First-principles data

crystal & space group & case & theory & remark & result \\
\hline
Pt4Si5Ge3 & P-43m & - & PBEsol & - & volume 16.7 Å³/atom \\
cubic ZrMgF6 & - & - & GW (G₀W₀@r2SCAN) & - & calculated bandgap 11.44 eV \\
HfZrIn & P4/nmm & - & r2SCAN & without LO-TO splitting & highest Γ-point phonon frequency 179 cm⁻¹ \\
InGa3PBi3 & Amm2 & - & HSE06 & - & mean density of states in a window of roughly ±0.2 eV centred on E_F 0.114 states/eV per atom \\
rhombohedral PbCd4S5 & R3m, rhombohedral & - & r2SCAN & - & calculated bandgap 1.66 eV \\
tetragonal SnGa2MgAs4 & I-42m, tetragonal & - & TM & - & hole effective mass (harmonic mean over directions) 0.144 m_0 \\
Sc5Al2N7 & R-3m & +1% biaxial strain in the (0001) plane & PET-OMAD-S (machine-learned potential) & - & mean phonon thermal conductivity κ_ph at a temperature of 300 K 14.40 W/(m K); basal-plane (⊥ c) lattice thermal conductivity at T = 300 K 14.47 W/(m K); phonon thermal conductivity along the c-axis at 300 K 14.27 W/(m K); lattice thermal conductivity (κ_xx + κ_yy + κ_zz)/3 at 300 K with one isotope per element 14.41 W/(m K) \\
rhombohedral Fe2AgIO6 & R3, rhombohedral & - & r2SCAN & - & largest local spin magnetic moment μ_spin 3.876 μB \\